Relaxed structures from a DFT study of Te substituting for Cu at the Σ9 (221)[1-10] symmetric tilt grain boundary in fcc Cu; one Te atom per 0.39 nm² of boundary, pulled along its normal at 0 K with the lateral lattice held, 80-site bicrystal 5.1 Å across at its narrowest with boundaries 12 Å apart

They can include metastable forms, forms that only their symmetry keeps from distorting, and reference structures, such as a clean host or a free molecule. Many lattices were held, and may come from another functional. Learned potentials proposed many of the starting structures, and made any amorphous part.

A periodic cell (78 Cu and 2 Te atoms), relaxed in PBEsol with the lattice held, which leaves a tensile stress of 10.4 GPa along z:
80
Lattice="5.0476 0 0 2.5238 7.5715 0 0 0 26.4893" pbc="T T T"
Te 5.054 0.639 0.489
Cu 2.53 0.773 0.605
Cu 1.266 2.902 1.38
Cu 3.779 2.904 1.379
Cu 5.047 5.04 1.74
Cu 2.52 5.013 1.778
Cu 3.797 7.073 2.635
Cu 6.296 7.074 2.632
Cu 2.521 1.632 3.224
Cu 5.045 1.664 3.31
Cu 3.779 3.801 3.767
Cu 6.309 3.802 3.765
Cu 2.519 5.87 4.438
Cu 5.044 5.871 4.433
Cu 1.257 0.396 5.106
Cu 3.78 0.394 5.107
Cu 2.519 2.526 5.664
Cu 5.043 2.534 5.683
Cu 3.78 4.636 6.281
Cu 6.305 4.637 6.277
Cu 2.517 6.715 6.957
Cu 5.041 6.716 6.952
Cu 1.256 1.248 7.549
Cu 3.779 1.255 7.567
Cu 2.518 3.386 8.126
Cu 5.041 3.385 8.127
Cu 3.778 5.481 8.801
Cu 6.302 5.481 8.796
Cu 5.043 7.552 9.465
Cu 7.56 7.55 9.467
Cu 1.253 2.116 9.923
Cu 3.776 2.148 10.009
Cu 2.526 4.278 10.601
Cu 5.024 4.279 10.598
Cu 3.774 6.312 11.493
Cu 6.301 6.34 11.453
Cu 2.518 0.876 11.853
Cu 5.031 0.878 11.852
Cu 3.768 3.005 12.634
Te 1.243 3.141 12.743
Cu 2.524 6.858 13.801
Cu 5.043 6.859 13.808
Cu 3.783 4.8 14.625
Cu 6.308 4.851 14.733
Cu 2.543 2.633 15.194
Cu 5.021 2.633 15.202
Cu 1.258 0.494 15.749
Cu 3.782 0.481 15.727
Cu 2.528 6.016 16.484
Cu 5.036 6.02 16.483
Cu 6.306 3.848 17.083
Cu 3.78 3.86 17.06
Cu 2.52 1.704 17.625
Cu 5.042 1.706 17.623
Cu 6.304 7.203 18.349
Cu 3.781 7.203 18.352
Cu 2.519 5.07 18.926
Cu 5.04 5.067 18.919
Cu 1.255 2.927 19.52
Cu 3.78 2.928 19.511
Cu 2.517 0.851 20.21
Cu 5.042 0.853 20.201
Cu 3.78 6.284 20.801
Cu 6.301 6.281 20.794
Cu 2.516 4.148 21.372
Cu 5.039 4.148 21.369
Cu 1.254 2.074 22.098
Cu 3.777 2.076 22.095
Cu 2.514 7.503 22.636
Cu 5.04 7.491 22.661
Cu 3.784 5.331 23.238
Cu 6.292 5.336 23.237
Cu 2.514 3.299 23.994
Cu 5.038 3.285 23.973
Cu 1.275 1.146 24.518
Cu 3.753 1.147 24.526
Cu 2.512 6.501 24.986
Cu 5.037 6.552 25.096
Cu 3.777 4.493 25.913
Cu 6.296 4.494 25.919

A periodic cell (78 Cu and 2 Te atoms), relaxed in PBEsol with the lattice held, which leaves a tensile stress of 9.8 GPa along z:
80
Lattice="5.0476 0 0 2.5238 7.5715 0 0 0 27.2183" pbc="T T T"
Te 5.051 0.116 0.372
Cu 2.526 0.775 0.776
Cu 1.262 2.791 1.606
Cu 3.794 2.79 1.605
Cu 2.526 4.938 2.049
Cu 5.051 4.926 2.059
Cu 3.8 7.052 2.773
Cu 6.297 7.053 2.77
Cu 2.524 1.571 3.409
Cu 5.049 1.596 3.475
Cu 1.265 3.733 3.989
Cu 3.782 3.73 3.991
Cu 2.523 5.84 4.587
Cu 5.045 5.838 4.593
Cu 1.259 0.361 5.278
Cu 3.785 0.361 5.276
Cu 2.521 2.498 5.861
Cu 5.046 2.51 5.871
Cu 3.781 4.63 6.46
Cu 6.307 4.631 6.456
Cu 2.519 6.711 7.134
Cu 5.045 6.712 7.13
Cu 1.257 1.261 7.717
Cu 3.782 1.273 7.728
Cu 2.518 3.411 8.313
Cu 5.044 3.41 8.311
Cu 3.781 5.504 8.998
Cu 6.303 5.502 9.004
Cu 2.521 0.042 9.597
Cu 5.038 0.039 9.6
Cu 1.254 2.177 10.113
Cu 3.778 2.201 10.178
Cu 2.53 4.289 10.821
Cu 5.025 4.29 10.819
Cu 3.776 6.42 11.531
Cu 6.3 6.405 11.542
Cu 2.51 0.985 11.98
Cu 5.04 0.983 11.98
Cu 3.777 2.994 12.824
Te 1.252 3.687 13.223
Cu 2.518 6.888 13.796
Cu 5.031 6.89 13.799
Cu 3.772 5.293 15.342
Cu 6.297 5.336 15.357
Cu 2.539 2.884 15.511
Cu 5.013 2.891 15.515
Cu 1.252 0.489 15.711
Cu 3.777 0.526 15.689
Cu 2.509 6.419 17.251
Cu 5.037 6.422 17.251
Cu 3.775 4.001 17.476
Cu 6.302 4.002 17.478
Cu 2.517 1.617 17.675
Cu 5.046 1.618 17.673
Cu 3.775 7.514 19.2
Cu 6.298 7.518 19.202
Cu 2.519 5.127 19.426
Cu 5.041 5.124 19.422
Cu 1.26 2.737 19.655
Cu 3.786 2.729 19.654
Cu 2.514 1.06 21.156
Cu 5.04 1.053 21.155
Cu 3.783 6.237 21.389
Cu 6.305 6.234 21.384
Cu 2.526 3.844 21.609
Cu 5.049 3.848 21.611
Cu 1.254 2.171 23.136
Cu 3.783 2.172 23.135
Cu 2.522 7.358 23.332
Cu 5.049 7.359 23.334
Cu 3.787 4.941 23.561
Cu 6.316 4.944 23.56
Cu 2.524 3.264 25.118
Cu 5.048 3.299 25.097
Cu 1.287 0.898 25.293
Cu 3.762 0.903 25.299
Cu 2.528 6.027 25.457
Cu 5.052 6.069 25.471
Cu 3.793 4.467 27.01
Cu 6.306 4.468 27.013

A periodic cell (78 Cu and 2 Te atoms), relaxed in PBEsol with the lattice held, which leaves a tensile stress of 11.6 GPa along z:
80
Lattice="5.0476 0 0 2.5238 7.5715 0 0 0 27.9474" pbc="T T T"
Te 5.054 0.097 0.307
Cu 2.532 0.719 1.1
Cu 1.266 2.81 1.737
Cu 3.794 2.81 1.737
Cu 2.527 4.953 2.128
Cu 5.051 4.937 2.156
Cu 3.79 7.034 2.943
Cu 6.31 7.034 2.944
Cu 2.525 1.573 3.568
Cu 5.049 1.593 3.615
Cu 1.264 3.74 4.128
Cu 3.783 3.736 4.131
Cu 2.524 5.831 4.763
Cu 5.044 5.83 4.769
Cu 3.785 0.359 5.448
Cu 1.257 0.36 5.45
Cu 2.519 2.496 6.029
Cu 5.044 2.506 6.038
Cu 3.78 4.621 6.642
Cu 6.305 4.622 6.635
Cu 2.517 6.708 7.32
Cu 5.043 6.709 7.313
Cu 1.255 1.254 7.915
Cu 3.78 1.264 7.924
Cu 2.514 3.4 8.506
Cu 5.042 3.399 8.504
Cu 3.779 5.5 9.188
Cu 6.299 5.498 9.195
Cu 2.517 0.024 9.821
Cu 5.035 0.02 9.824
Cu 1.25 2.167 10.336
Cu 3.774 2.188 10.386
Cu 2.514 4.296 11.014
Cu 5.031 4.295 11.015
Cu 3.772 6.399 11.796
Cu 6.296 6.377 11.829
Cu 2.506 0.954 12.212
Cu 5.033 0.954 12.212
Cu 3.768 3.04 12.866
Te 1.245 3.718 13.642
Cu 2.516 6.92 14.142
Cu 5.032 6.921 14.144
Cu 3.77 5.405 15.841
Cu 6.295 5.406 15.812
Cu 2.52 2.943 16.02
Cu 5.027 2.95 16.026
Cu 3.776 0.514 16.143
Cu 1.253 0.479 16.15
Cu 2.505 6.457 17.783
Cu 5.04 6.458 17.785
Cu 3.775 4.037 17.974
Cu 6.301 4.053 17.983
Cu 2.519 1.615 18.148
Cu 5.047 1.613 18.146
Cu 3.775 7.549 19.751
Cu 6.299 7.555 19.758
Cu 2.52 5.135 19.96
Cu 5.04 5.129 19.958
Cu 1.261 2.722 20.153
Cu 3.789 2.716 20.155
Cu 2.514 1.076 21.744
Cu 5.041 1.07 21.747
Cu 3.787 6.234 21.939
Cu 6.306 6.229 21.937
Cu 2.527 3.81 22.14
Cu 5.051 3.816 22.147
Cu 3.783 2.178 23.75
Cu 1.255 2.18 23.752
Cu 2.525 7.308 23.915
Cu 5.051 7.324 23.925
Cu 3.786 4.907 24.114
Cu 6.321 4.907 24.116
Cu 5.048 3.313 25.747
Cu 2.525 3.281 25.754
Cu 1.275 0.84 25.869
Cu 3.783 0.847 25.874
Cu 2.53 5.956 26.092
Cu 5.054 5.954 26.062
Cu 3.791 4.432 27.759
Cu 6.308 4.434 27.761

A periodic cell (78 Cu and 2 Te atoms), relaxed in PBEsol with the lattice held, which leaves a tensile stress of 11.7 GPa along z:
80
Lattice="5.0476 0 0 2.5238 7.5715 0 0 0 28.3119" pbc="T T T"
Te 5.081 0.924 0.219
Cu 2.553 0.652 1.292
Cu 1.279 2.845 1.783
Cu 3.811 2.845 1.785
Cu 2.537 4.966 2.201
Cu 5.061 5.01 2.166
Cu 3.792 7.035 3.076
Cu 6.327 7.029 3.085
Cu 2.534 1.6 3.665
Cu 5.056 1.613 3.705
Cu 1.266 3.768 4.187
Cu 3.792 3.766 4.192
Cu 2.53 5.844 4.891
Cu 5.049 5.84 4.898
Cu 1.262 0.389 5.553
Cu 3.789 0.388 5.553
Cu 2.523 2.525 6.117
Cu 5.047 2.527 6.128
Cu 6.308 4.635 6.739
Cu 3.781 4.633 6.751
Cu 2.518 6.737 7.419
Cu 5.044 6.738 7.407
Cu 1.255 1.274 8.029
Cu 3.779 1.277 8.04
Cu 2.513 3.413 8.605
Cu 5.04 3.412 8.605
Cu 3.777 5.532 9.261
Cu 6.296 5.528 9.267
Cu 2.51 0.036 9.963
Cu 5.036 0.034 9.969
Cu 1.245 2.186 10.452
Cu 3.767 2.2 10.494
Cu 2.498 4.343 11.073
Cu 5.034 4.337 11.082
Cu 3.764 6.365 11.984
Cu 6.289 6.408 11.95
Cu 2.49 0.956 12.376
Cu 5.024 0.958 12.379
Cu 3.747 3.147 12.867
Te 1.221 2.932 13.901
Cu 2.514 6.857 14.327
Cu 5.037 6.861 14.332
Cu 3.771 5.402 16.088
Cu 6.297 5.402 16.083
Cu 2.507 2.95 16.314
Cu 5.027 2.952 16.322
Cu 3.777 0.443 16.392
Cu 1.253 0.454 16.377
Cu 2.512 6.445 18.055
Cu 5.034 6.445 18.06
Cu 3.769 4.02 18.235
Cu 6.297 4.053 18.26
Cu 2.522 1.57 18.41
Cu 5.043 1.568 18.413
Cu 3.773 7.527 20.036
Cu 6.3 7.528 20.043
Cu 2.519 5.116 20.23
Cu 5.034 5.106 20.228
Cu 1.26 2.686 20.409
Cu 3.785 2.684 20.417
Cu 2.513 1.052 22.024
Cu 5.038 1.051 22.033
Cu 3.787 6.201 22.216
Cu 6.302 6.192 22.213
Cu 2.522 3.779 22.399
Cu 5.048 3.779 22.406
Cu 1.255 2.17 24.03
Cu 3.776 2.167 24.033
Cu 2.525 7.255 24.182
Cu 5.052 7.289 24.207
Cu 3.79 4.857 24.383
Cu 6.309 4.859 24.387
Cu 1.271 0.783 26.12
Cu 3.791 0.785 26.128
Cu 2.522 3.297 26.054
Cu 5.046 3.281 26.08
Cu 2.525 5.906 26.353
Cu 5.051 5.91 26.352
Cu 3.785 4.473 28.118
Cu 6.31 4.478 28.123

A periodic cell (78 Cu and 2 Te atoms), relaxed in RPBE with the lattice held, which leaves a compressive stress of 4.1 GPa along z:
80
Lattice="5.2044 0 0 2.6022 7.8066 0 0 0 25.0568" pbc="T T T"
Te 5.223 0.879 0.5
Cu 2.618 0.959 0.524
Cu 1.327 3.102 1.183
Cu 3.888 3.103 1.179
Cu 2.606 5.26 1.626
Cu 5.209 5.279 1.603
Cu 3.937 7.346 2.381
Cu 6.481 7.348 2.38
Cu 2.604 1.745 2.984
Cu 5.204 1.784 3.058
Cu 3.9 3.959 3.532
Cu 6.51 3.957 3.534
Cu 2.604 6.084 4.143
Cu 5.204 6.081 4.141
Cu 1.299 0.433 4.783
Cu 3.9 0.431 4.79
Cu 2.601 2.617 5.35
Cu 5.199 2.626 5.372
Cu 6.503 4.785 5.949
Cu 3.9 4.784 5.952
Cu 2.597 6.919 6.58
Cu 5.199 6.92 6.577
Cu 1.298 1.272 7.157
Cu 3.896 1.281 7.179
Cu 2.597 3.467 7.739
Cu 5.198 3.465 7.746
Cu 3.895 5.623 8.388
Cu 6.495 5.62 8.386
Cu 2.59 7.746 8.995
Cu 5.2 7.745 8.996
Cu 1.293 2.113 9.47
Cu 3.893 2.152 9.545
Cu 2.619 4.357 10.149
Cu 5.163 4.357 10.148
Cu 3.891 6.424 10.926
Cu 6.494 6.444 10.903
Cu 2.608 0.794 11.349
Cu 5.169 0.795 11.346
Cu 3.88 2.937 12.005
Te 1.274 3.018 12.029
Cu 2.598 6.922 13.098
Cu 5.192 6.92 13.1
Cu 3.896 4.829 13.667
Cu 6.497 4.887 13.794
Cu 2.63 2.617 14.307
Cu 5.155 2.618 14.309
Cu 1.294 0.469 14.842
Cu 3.894 0.456 14.825
Cu 2.604 6.123 15.513
Cu 5.188 6.126 15.514
Cu 3.896 3.936 16.086
Cu 6.499 3.911 16.116
Cu 2.596 1.733 16.671
Cu 5.199 1.734 16.666
Cu 3.899 7.393 17.303
Cu 6.499 7.395 17.3
Cu 2.599 5.209 17.895
Cu 5.199 5.208 17.891
Cu 1.298 3.023 18.495
Cu 3.901 3.026 18.48
Cu 2.599 0.871 19.106
Cu 5.202 0.874 19.091
Cu 3.903 6.495 19.694
Cu 6.503 6.495 19.691
Cu 2.604 4.309 20.285
Cu 5.203 4.31 20.282
Cu 1.302 2.163 20.92
Cu 3.904 2.164 20.914
Cu 2.603 7.793 21.469
Cu 5.206 7.767 21.5
Cu 3.915 5.577 22.072
Cu 6.499 5.58 22.072
Cu 5.207 3.429 22.744
Cu 2.606 3.441 22.761
Cu 1.345 1.28 23.277
Cu 3.869 1.28 23.278
Cu 2.607 6.817 23.791
Cu 5.208 6.875 23.918
Cu 3.912 4.785 24.485
Cu 6.506 4.782 24.488

A periodic cell (78 Cu and 2 Te atoms), relaxed in RPBE with the lattice held, which leaves a tensile stress of 0.8 GPa along z:
80
Lattice="5.2044 0 0 2.6022 7.8066 0 0 0 25.8085" pbc="T T T"
Te 5.225 0.824 0.511
Cu 2.62 0.926 0.541
Cu 1.321 3.083 1.271
Cu 3.896 3.085 1.268
Cu 2.604 5.24 1.692
Cu 5.209 5.269 1.658
Cu 3.93 7.342 2.5
Cu 6.486 7.343 2.496
Cu 2.604 1.732 3.092
Cu 5.205 1.767 3.175
Cu 3.9 3.952 3.655
Cu 6.509 3.952 3.655
Cu 2.603 6.079 4.287
Cu 5.204 6.078 4.282
Cu 1.298 0.43 4.946
Cu 3.9 0.426 4.951
Cu 2.599 2.614 5.514
Cu 5.199 2.623 5.535
Cu 3.899 4.784 6.129
Cu 6.501 4.785 6.125
Cu 2.595 6.918 6.781
Cu 5.197 6.919 6.776
Cu 1.295 1.274 7.368
Cu 3.895 1.283 7.389
Cu 2.594 3.47 7.953
Cu 5.196 3.467 7.958
Cu 3.892 5.625 8.624
Cu 6.494 5.624 8.619
Cu 2.587 7.752 9.248
Cu 5.196 7.751 9.248
Cu 1.289 2.129 9.729
Cu 3.89 2.165 9.811
Cu 2.61 4.358 10.409
Cu 5.167 4.359 10.406
Cu 3.888 6.433 11.247
Cu 6.493 6.462 11.211
Cu 2.599 0.81 11.635
Cu 5.173 0.812 11.633
Cu 3.873 2.972 12.36
Te 1.269 3.067 12.395
Cu 2.598 6.964 13.485
Cu 5.195 6.963 13.488
Cu 3.896 4.853 14.139
Cu 6.499 4.906 14.258
Cu 2.626 2.641 14.76
Cu 5.16 2.641 14.764
Cu 1.294 0.478 15.322
Cu 3.895 0.464 15.305
Cu 2.604 6.145 15.993
Cu 5.188 6.149 15.993
Cu 3.895 3.947 16.59
Cu 6.499 3.925 16.619
Cu 2.596 1.741 17.179
Cu 5.198 1.743 17.174
Cu 3.899 7.396 17.84
Cu 6.499 7.398 17.838
Cu 2.599 5.216 18.434
Cu 5.198 5.214 18.429
Cu 1.296 3.023 19.048
Cu 3.9 3.026 19.035
Cu 2.597 0.87 19.678
Cu 5.201 0.872 19.665
Cu 3.901 6.489 20.285
Cu 6.501 6.487 20.279
Cu 2.601 4.304 20.875
Cu 5.201 4.306 20.872
Cu 1.3 2.153 21.538
Cu 3.902 2.154 21.533
Cu 2.6 7.777 22.094
Cu 5.204 7.756 22.124
Cu 3.912 5.553 22.719
Cu 6.496 5.557 22.719
Cu 2.603 3.431 23.408
Cu 5.204 3.417 23.389
Cu 1.337 1.255 23.95
Cu 3.871 1.255 23.953
Cu 2.602 6.795 24.454
Cu 5.205 6.849 24.574
Cu 3.906 4.739 25.223
Cu 6.503 4.737 25.227

A periodic cell (78 Cu and 2 Te atoms), relaxed in RPBE with the lattice held, which leaves a tensile stress of 4.6 GPa along z:
80
Lattice="5.2044 0 0 2.6022 7.8066 0 0 0 26.5602" pbc="T T T"
Te 5.225 0.755 0.515
Cu 2.622 0.88 0.563
Cu 3.902 3.05 1.349
Cu 1.318 3.049 1.352
Cu 5.21 5.235 1.728
Cu 2.604 5.204 1.77
Cu 3.926 7.322 2.612
Cu 6.493 7.323 2.609
Cu 2.606 1.71 3.205
Cu 5.208 1.746 3.297
Cu 3.902 3.935 3.775
Cu 6.51 3.936 3.775
Cu 2.603 6.067 4.432
Cu 5.206 6.068 4.425
Cu 1.3 0.42 5.106
Cu 3.902 0.417 5.109
Cu 2.601 2.608 5.68
Cu 5.202 2.616 5.7
Cu 3.901 4.781 6.302
Cu 6.503 4.782 6.298
Cu 2.598 6.919 6.977
Cu 5.2 6.92 6.973
Cu 1.297 1.278 7.576
Cu 3.898 1.286 7.596
Cu 2.597 3.477 8.166
Cu 5.199 3.474 8.169
Cu 3.896 5.633 8.85
Cu 6.498 5.634 8.843
Cu 2.591 7.765 9.5
Cu 5.2 7.765 9.5
Cu 1.291 2.148 9.978
Cu 3.893 2.184 10.07
Cu 2.608 4.378 10.666
Cu 5.175 4.379 10.663
Cu 3.891 6.465 11.548
Cu 6.497 6.497 11.506
Cu 2.597 0.844 11.927
Cu 5.181 0.846 11.923
Cu 3.878 3.019 12.707
Te 1.274 3.138 12.761
Cu 2.604 7.004 13.863
Cu 5.201 7.003 13.87
Cu 3.902 4.885 14.618
Cu 6.507 4.935 14.727
Cu 2.629 2.668 15.219
Cu 5.172 2.67 15.225
Cu 1.299 0.488 15.793
Cu 3.901 0.474 15.771
Cu 2.609 6.166 16.487
Cu 5.195 6.17 16.485
Cu 6.504 3.942 17.121
Cu 3.9 3.958 17.095
Cu 2.6 1.747 17.685
Cu 5.201 1.749 17.681
Cu 3.902 7.403 18.377
Cu 6.503 7.405 18.374
Cu 2.601 5.219 18.975
Cu 5.201 5.217 18.968
Cu 1.297 3.022 19.595
Cu 3.901 3.023 19.585
Cu 5.203 0.872 20.24
Cu 2.599 0.87 20.251
Cu 3.902 6.483 20.867
Cu 6.501 6.481 20.86
Cu 2.599 4.295 21.461
Cu 5.2 4.297 21.459
Cu 1.299 2.145 22.155
Cu 3.9 2.147 22.151
Cu 5.203 7.742 22.74
Cu 2.598 7.758 22.714
Cu 6.494 5.534 23.349
Cu 3.907 5.529 23.351
Cu 5.201 3.405 24.043
Cu 2.599 3.419 24.064
Cu 1.328 1.224 24.611
Cu 3.871 1.225 24.616
Cu 2.596 6.764 25.108
Cu 5.2 6.815 25.217
Cu 3.902 4.696 25.966
Cu 6.498 4.696 25.972

A periodic cell (78 Cu and 2 Te atoms), relaxed in RPBE with the lattice held, which leaves a tensile stress of 7.4 GPa along z:
80
Lattice="5.2044 0 0 2.6022 7.8066 0 0 0 27.3119" pbc="T T T"
Te 5.219 0.686 0.489
Cu 2.617 0.791 0.68
Cu 1.315 3.002 1.44
Cu 3.905 3.004 1.438
Cu 5.211 5.192 1.819
Cu 2.605 5.159 1.865
Cu 3.918 7.297 2.726
Cu 6.501 7.296 2.725
Cu 2.607 1.685 3.333
Cu 5.208 1.72 3.427
Cu 1.305 3.917 3.899
Cu 3.901 3.914 3.902
Cu 2.603 6.054 4.579
Cu 5.204 6.055 4.571
Cu 1.3 0.409 5.267
Cu 3.902 0.406 5.269
Cu 2.6 2.604 5.848
Cu 5.201 2.612 5.867
Cu 3.9 4.782 6.477
Cu 6.502 4.783 6.471
Cu 2.597 6.923 7.173
Cu 5.2 6.925 7.166
Cu 1.296 1.287 7.778
Cu 3.897 1.296 7.798
Cu 2.595 3.493 8.376
Cu 5.197 3.491 8.377
Cu 3.895 5.652 9.072
Cu 6.496 5.653 9.065
Cu 5.198 7.791 9.743
Cu 7.794 7.789 9.746
Cu 1.289 2.18 10.218
Cu 3.891 2.215 10.312
Cu 2.598 4.411 10.918
Cu 5.181 4.411 10.917
Cu 3.889 6.513 11.829
Cu 6.495 6.548 11.778
Cu 2.592 0.896 12.207
Cu 5.183 0.898 12.206
Cu 3.88 3.113 12.957
Te 1.277 3.213 13.156
Cu 2.604 7.048 14.227
Cu 5.201 7.049 14.237
Cu 3.902 4.935 15.108
Cu 6.506 4.983 15.206
Cu 2.624 2.71 15.7
Cu 5.18 2.711 15.71
Cu 3.902 0.486 16.226
Cu 1.299 0.499 16.251
Cu 2.608 6.193 17.002
Cu 5.196 6.199 17
Cu 3.899 3.976 17.607
Cu 6.504 3.966 17.632
Cu 2.6 1.752 18.185
Cu 5.201 1.754 18.183
Cu 3.901 7.419 18.922
Cu 6.502 7.42 18.922
Cu 2.6 5.227 19.521
Cu 5.199 5.223 19.514
Cu 1.296 3.02 20.133
Cu 3.9 3.021 20.126
Cu 2.596 0.877 20.831
Cu 5.201 0.878 20.824
Cu 3.9 6.481 21.444
Cu 6.499 6.478 21.437
Cu 2.596 4.284 22.036
Cu 5.198 4.286 22.035
Cu 1.296 2.144 22.775
Cu 3.897 2.146 22.773
Cu 2.595 7.738 23.326
Cu 5.2 7.728 23.35
Cu 3.903 5.506 23.959
Cu 6.492 5.511 23.957
Cu 2.595 3.412 24.731
Cu 5.198 3.398 24.706
Cu 1.317 1.187 25.249
Cu 3.873 1.188 25.257
Cu 2.593 6.721 25.75
Cu 5.197 6.769 25.85
Cu 3.899 4.656 26.721
Cu 6.495 4.657 26.73

A periodic cell (78 Cu and 2 Te atoms), relaxed in RPBE with the lattice held, which leaves a tensile stress of 8.4 GPa along z:
80
Lattice="5.2044 0 0 2.6022 7.8066 0 0 0 28.0636" pbc="T T T"
Te 5.231 0.68 0.348
Cu 2.628 0.718 1.034
Cu 1.316 2.966 1.566
Cu 3.919 2.968 1.569
Cu 5.215 5.164 1.948
Cu 2.611 5.129 1.995
Cu 3.909 7.262 2.896
Cu 6.517 7.257 2.904
Cu 2.61 1.666 3.503
Cu 5.21 1.691 3.564
Cu 1.304 3.9 4.043
Cu 3.905 3.896 4.05
Cu 2.605 6.033 4.758
Cu 5.202 6.033 4.758
Cu 1.298 0.4 5.44
Cu 3.903 0.399 5.441
Cu 2.597 2.599 6.023
Cu 5.2 2.606 6.037
Cu 3.896 4.774 6.666
Cu 6.5 4.776 6.655
Cu 5.196 6.932 7.348
Cu 2.593 6.929 7.358
Cu 1.29 1.293 7.976
Cu 3.893 1.3 7.99
Cu 2.587 3.5 8.573
Cu 5.192 3.498 8.573
Cu 3.89 5.673 9.255
Cu 6.487 5.673 9.255
Cu 2.585 0.003 9.964
Cu 7.789 7.805 9.97
Cu 1.28 2.208 10.448
Cu 3.881 2.233 10.51
Cu 2.575 4.449 11.11
Cu 5.183 4.444 11.117
Cu 6.482 6.577 12.019
Cu 3.878 6.542 12.065
Cu 2.571 0.932 12.444
Cu 5.174 0.934 12.446
Cu 3.862 3.182 12.979
Te 1.259 3.219 13.665
Cu 2.601 7.071 14.53
Cu 5.198 7.077 14.543
Cu 3.898 5.06 15.683
Cu 6.502 5.083 15.723
Cu 2.607 2.768 16.227
Cu 5.19 2.77 16.236
Cu 3.899 0.481 16.64
Cu 1.297 0.486 16.665
Cu 2.599 6.245 17.587
Cu 5.199 6.248 17.589
Cu 3.897 3.995 18.136
Cu 6.502 3.999 18.163
Cu 2.599 1.737 18.656
Cu 5.201 1.739 18.657
Cu 3.899 7.455 19.513
Cu 6.502 7.455 19.518
Cu 2.601 5.236 20.072
Cu 5.197 5.23 20.067
Cu 1.296 3.001 20.636
Cu 3.9 3.001 20.634
Cu 2.596 0.902 21.442
Cu 5.2 0.902 21.44
Cu 3.902 6.48 22.01
Cu 6.497 6.474 22.005
Cu 2.596 4.254 22.558
Cu 5.199 4.255 22.563
Cu 1.295 2.164 23.42
Cu 3.896 2.166 23.421
Cu 2.595 7.71 23.914
Cu 5.201 7.714 23.94
Cu 3.899 5.461 24.488
Cu 6.499 5.465 24.49
Cu 2.596 3.421 25.437
Cu 5.199 3.416 25.411
Cu 1.305 1.133 25.841
Cu 3.888 1.135 25.849
Cu 2.596 6.625 26.354
Cu 5.199 6.649 26.394
Cu 3.899 4.631 27.534
Cu 6.496 4.636 27.546

A periodic cell (78 Cu and 2 Te atoms), relaxed in RPBE with the lattice held, which leaves a tensile stress of 7.6 GPa along z:
80
Lattice="5.2044 0 0 2.6022 7.8066 0 0 0 28.8153" pbc="T T T"
Te 5.244 0.848 0.283
Cu 2.638 0.683 1.265
Cu 1.317 2.917 1.784
Cu 3.934 2.919 1.788
Cu 2.616 5.092 2.235
Cu 5.22 5.134 2.207
Cu 3.912 7.244 3.09
Cu 6.524 7.238 3.1
Cu 2.614 1.634 3.701
Cu 5.215 1.651 3.753
Cu 1.306 3.863 4.256
Cu 3.91 3.859 4.261
Cu 2.61 6.011 4.946
Cu 5.205 6.007 4.954
Cu 1.301 0.383 5.63
Cu 3.907 0.383 5.631
Cu 2.601 2.584 6.216
Cu 5.203 2.589 6.228
Cu 6.502 4.766 6.845
Cu 3.898 4.764 6.856
Cu 2.595 6.928 7.54
Cu 5.2 6.929 7.528
Cu 1.293 1.298 8.156
Cu 3.895 1.302 8.169
Cu 2.589 3.504 8.753
Cu 5.194 3.504 8.754
Cu 3.893 5.686 9.43
Cu 6.488 5.682 9.438
Cu 2.586 0.027 10.124
Cu 5.19 0.024 10.13
Cu 1.281 2.236 10.632
Cu 3.881 2.254 10.683
Cu 2.574 4.457 11.284
Cu 5.186 4.45 11.295
Cu 3.878 6.559 12.18
Cu 6.481 6.603 12.152
Cu 2.561 0.969 12.596
Cu 5.178 0.972 12.6
Cu 3.857 3.206 13.12
Te 1.251 3.029 14.111
Cu 2.593 7.055 14.576
Cu 5.195 7.06 14.582
Cu 3.891 5.571 16.362
Cu 6.496 5.58 16.362
Cu 2.59 3.056 16.577
Cu 5.187 3.06 16.584
Cu 1.294 0.467 16.67
Cu 3.896 0.468 16.681
Cu 2.593 6.654 18.368
Cu 5.193 6.656 18.373
Cu 3.889 4.153 18.549
Cu 6.496 4.189 18.577
Cu 2.601 1.644 18.734
Cu 5.2 1.644 18.737
Cu 3.893 7.782 20.382
Cu 6.499 7.784 20.389
Cu 2.6 5.296 20.592
Cu 5.193 5.285 20.589
Cu 1.299 2.8 20.784
Cu 3.904 2.798 20.793
Cu 2.594 1.111 22.415
Cu 5.198 1.109 22.423
Cu 3.907 6.43 22.619
Cu 6.499 6.419 22.616
Cu 2.6 3.932 22.819
Cu 5.206 3.934 22.826
Cu 1.297 2.263 24.471
Cu 3.896 2.264 24.473
Cu 2.603 7.526 24.632
Cu 5.21 7.562 24.659
Cu 3.906 5.061 24.836
Cu 6.507 5.063 24.841
Cu 2.602 3.439 26.526
Cu 5.204 3.441 26.534
Cu 1.311 0.849 26.624
Cu 3.906 0.853 26.631
Cu 2.604 6.136 26.849
Cu 5.209 6.142 26.847
Cu 3.904 4.646 28.624
Cu 6.506 4.65 28.63
